Crystal, Space group, Method, Remark, Result
cubic perovskite cesium magnesium chloride, -, PBEsol, -, mean atomic volume 25 A^3/atom
SrNiAuCd, "R3m, No. 160", PBEsol, without LO-TO splitting, maximum zone-center phonon frequency (no LO-TO splitting) 197 cm^-1
Sn3SiO8, R-3, HSE06, -, calculated band gap 3.1 eV
SnGe2N4, Imma, PBEsol, -, softest optical mode frequency at q = 0 (negative if unstable) 103.6 cm^-1
TiTa2W, "P4/mmm, No. 123", HISS+SOC, -, calculated band gap 0.0 eV
WTi3C4, "Pmm2, No. 25", r2SCAN, -, formation energy -0.2 eV/atom
Cr2MoVN4, "P3m1, No. 156", HSE06, -, calculated band gap 0.0 eV
BaCu2GeSe4, "I222, No. 23", rev-vdW-DF2, -, bulk modulus B 31 GPa